Computed values

When Nb on Ga's site in zinc-blende GaAs in F-43m (charge +1, 1 unpaired electron, no free-carrier scattering, 1e20 defects/cm³) is calculated with r2SCAN + T-matrix and Boltzmann transport (remark: this method missed its lab check on dopants that give free carriers; the defect's scattering is probably a little low; leaves out scattering by the defect's spin or reorientation; sensitive to a small gap between the defect's levels), the κ_L (300 K, defect IFC perturbation only) is 24.2 W/m·K. We ran ωB97M-V/SMD//B3LYP-D4 on the fourth transition state in the aqueous oxidation of the Zn-Te bond of Zn(OH)(H2O)2-TeH (a cluster model of ZnTe) by Br2 (3 further explicit waters, etchant at 1 mol/L, multistep oxidation; at this point: Zn-Br forms and Zn-Te breaks) (remark: the vibrations don't confirm a saddle) and found that its bond order (Wiberg) of the Zn–Te linkage to the departing fragment is 0.14, its IAO atomic charge at the Zn centre is 1.50 e, its intrinsic atomic orbital (IAO) charge of the departing tellurium is 0.33 e and its Wiberg bond index (WBI) for the incipient Zn–Br bond is 0.11. We ran r2SCAN on a Zn atom (bonded to 4 O; to 5 O without the defect; 3.74 Å from the defect) at an O vacancy (charge +2; the missing O was bonded to 1 Ga and 2 Zn; nearest metals Zn at 2.1 Å, Zn at 2.3 Å, Ga at 2.9 Å, Zn at 3.1 Å and Zn at 3.2 Å) in amorphous oxide with a metal composition of In:Ga:Zn = 1:1:4 (remark: such values missed their lab check; a learned potential made the glass; the sign means little, as η is near 1) and found that its ⁶⁷Zn quadrupolar coupling constant C_Q is 21.6 MHz and its electric field gradient asymmetry parameter is 0.93. We ran DLPNO-CCSD(T)/CBS//B3LYP-D4 plus ωB97M-V/SMD solvation on the aqueous cleavage of the Si-Si bond of Si(SiH3)(OH)2-SiH3 (a cluster model of silicon) by F⁻ (2 further explicit waters, etchant at 1 mol/L, associative path) (remark: this method missed its lab check) and found that its relative Gibbs energy of the post-reaction complex (25 °C, separated reactants as zero) is -90.5 kJ/mol.